Computed values

According to r²SCAN, hexagonal CrNi6Sn (#187) has a shear modulus of 75 GPa and a Young's modulus of 197 GPa.

According to r²SCAN, hexagonal NdMgGa(11-20) (#189) has a surface energy of 1.14 J/m2.

At the r²SCAN level, tetragonal Y4TiN5 (#79) shows a net moment of 0.00 μB/atom.

At the r²SCAN level, the (131) surface of Zr3FeN (Cmcm) shows a surface energy of 1.96 J/m2.

At the r²SCAN level, orthorhombic Hf2ZrAs(130) (#63) shows a work function of 3.98 eV.

At the HSE06 level, tetragonal Al2SbAs (#122) shows a complexity factor of the holes in HSE06 of 1.1, a hole mass in HSE06, in the lightest direction of 0.45 mₑ, a hole mass in HSE06, in the heaviest direction of 0.54 mₑ, a least vertical distance from the holes' band to the next, near its edge, in HSE06 of 0.00 eV, an assured complexity factor of the holes in HSE06 of 1.1 and an assured density-of-states mass of the holes in HSE06 of 0.53 mₑ.

According to r²SCAN, the (01-15) surface of Mg2Co3Si (R-3m) has a work function of 4.07 eV.

At the r²SCAN level, a dilute Y dopant in ε-Hf3N2 shows a heat of solution of Y of -0.13 eV, a heat of solution of Y at saturation of 0.24 eV and a change of volume by one atom of Y of 5.2 Å³.

According to r²SCAN+rVV10, S2O5F2 (P-421c) has a density of 2.42 g/cm³, an energy above competing phases of -3 meV/atom and a cohesive energy of 3.91 eV/atom.

According to PET-MAD, in a cluster expansion on structures that the potential relaxed and DFT didn't, tetragonal BaCaBi (#139) (pair: Ba Ca) (remark: or higher) has a temperature of full disorder by a learned potential's cluster expansion of 4000 K.

At the G0W0 from r²SCAN level, double perovskite Ba2YBiO6 (#225) shows a calculated band gap by G0W0 of 4.39 eV.

At the r²SCAN+U level, Ba3Mo2O9 (R-3c) shows a calculated least direct gap of 3.25 eV.

According to r²SCAN, rhombohedral ErSiO (#166) has a volume of 16.6 Å³/atom.

At the r²SCAN+rVV10 level, orthorhombic Ag2SiTe2Se(100) (#36) shows an ionization energy of 5.24 eV.

According to r²SCAN, ε-Ti2N has a density of 4.95 g/cm³, an energy above competing phases of -53 meV/atom, a cohesive energy of 6.17 eV/atom and a states at Fermi level of 0.45 per eV per atom. Experimentally, it has a density of 4.913 g/cm³ (X-ray density).

According to r²SCAN+rVV10, AgW2SbO8 (C2/m) has a density-of-states mass of the electrons of 7.80 mₑ, a density-of-states mass of the holes of 2.39 mₑ, an electrons' least distance to the next band, among the states near their edge of 0.08 eV, an electron mass in the lightest direction of 6.25 mₑ, an electron mass in the heaviest direction of 8.96 mₑ and a distance from the electrons' edge to the other spin's of 0.00 eV.